Simulation summary

At the HSE level, Na2SrCdSb2 (space group Pmc21) shows a theoretical bandgap of 0.8 eV.
According to r²SCAN+rVV10, Sc3CuN (space group R-3c, rhombohedral) has an asymmetry parameter of the electric field gradient at the scandium site of 0.09 and a CQ(⁴⁵Sc) of 33.41 MHz.
According to r²SCAN, SrPdH2 (space group P42/mmc, tetragonal) has an E_f of -0.6 eV atom⁻¹.
At the r²SCAN level, Ca4Ti3GeO12 (space group P21/c, monoclinic) (remark: without LO-TO splitting) shows an ω_max(Γ) of 822 cm-1.
According to r²SCAN, Li8NS (space group Pm-3m, cubic) (remark: the magnetic order is undecided) has a largest local moment of 0.18 μB, a magnetic polarization J of 0.15 T and a magnitude of the spin polarisation P at the Fermi energy of 3 %.
At the GGA-PBE level, AlAsO4 (space group I41md) shows a theoretical minimum direct band gap of 0.72 eV.
At the r²SCAN level, YIrSi (space group F-43m, cubic) shows a V/N of 21 Å3/atom.
At the r²SCAN level, LiMg2Tl5 (space group R-3m, rhombohedral) shows an E_f of 0.0 eV atom⁻¹.
At the r²SCAN level, Ti4AlGeC2 (space group P-6m2) shows a V/N of 14 Å3/atom.
At the rev-vdW-DF2 level, HfWSi (space group P-62m, hexagonal) shows a magnetic moment per atom of 0.0 Bohr magnetons per atom.
At the r²SCAN+rVV10 level, Cs2NaCoF6 (space group Fm-3m, cubic) (treated as non-magnetic) shows a V/N of 15 Å3/atom.
According to isotropic Eliashberg theory in PBEsol, La2NCl (space group R-3m, rhombohedral) has an isotropic Eliashberg Tc of 0.0 K.